r²SCAN+rVV10 run on SiO₂(101) (α-cristobalite, 4.9 single silanols/nm²), band of the Hf-O stretch of O bonded to Ge and Hf (mixed with the Ge-O stretch of O bonded to Ge and Hf; one mode per cell) at the reacting site after the step Ge-O-H* + HfCl4 → Ge-O-HfCl3* + HCl (earlier: GeCl4 binds at O-H and loses Cl as HCl, then H2O replaces the grafted group's Cl with OH, releasing HCl (three times)), 1.6 nm² cell (remark: the product may have lower forms) finished: average length of the stretching bonds = 1.920 Å, longitudinal interatomic force constant (Cartesian IFC) of the bond = 21.9 eV/Å², share of the assigned vibration in the band = 49 %